We ran LDA+U on Sc2FeCuO5 [P-6m2] and found that its spin-spiral wave vector magnitude q from the generalized Bloch theorem is 749 ° per nm.

We ran r2SCAN on ReMn3N4 [P-43m] and found that its noncollinear stabilization energy relative to the most stable collinear configuration is 18.6 meV per magnetic atom, its energy gain of noncollinear order at fixed geometry is 23.9 meV per magnetic atom, its noncoplanar energy gain ΔE vs. the lowest collinear or coplanar spin arrangement is 0.0 meV per magnetic atom, its energy lowering from the trial's own spin structure to the most stable one found, whether collinear or non-collinear is 18.6 meV per magnetic atom, its relative spin angle θ for the closest neighbors that are not collinear is 120 degrees and its net magnetisation per magnetic atom with non-collinear spins allowed is 0.00 μB.

We ran HSE06 on Os2LaNa3Si2O12 [P2_1] and found that its site magnetic moment (max.) is 1.29 μB, its magnetisation μ0M is 0.00 T and its lowest energy among non-FM spin configurations, referenced to FM is -186 meV per magnetic atom.

When NbMnB [P-62m] is calculated with r2SCAN, the theoretical band gap is 0.0 eV.